Calculations on Cd3Cr9TeS15 in Pm with r2SCAN yield a formation energy of -0.95 eV/atom.
Calculations on YPSe3 in P21 with r2SCAN+rVV10 yield a formation energy of -1.08 eV/atom.
Calculations on Sc2TaNiOs4B2 in P4/mbm with r2SCAN yield a shear modulus of 138 GPa and a Young's modulus of 350 GPa.
Calculations on LiCuFeAlO4 in P3m1 with r2SCAN+U (remark: the magnetic order is undecided) yield a net magnetic moment of 0.62 μB/atom.
Calculations on Zr3As (zirconium arsenide) in I4/mmm with r2SCAN yield a density of 7.02 g/cm³, a cohesive energy of 5.39 eV/atom and a states at Fermi level of 0.93 per eV per atom.
With r2SCAN, we obtain for ordered Cs0.5Rb0.5Sc3In3NO2F20 in Pm a bulk modulus of 44 GPa.
With r2SCAN+U, we obtain for Ti2RuO6 (titanium ruthenium oxide) in Pmn21 a density of 5.14 g/cm³ and an energy above competing phases of 29 meV/atom.
With PBEsol, we obtain for Ni2Pd3 in R-3m a volume of 13.1 Å³/atom.